First-principles data

Calculations on monoclinic silver zinc gallium selenide (AgZnGaSe3) [#8] with r2SCAN yield a ⟨d⟩ from the Ag site to its 4 NNs of 2.641 Å.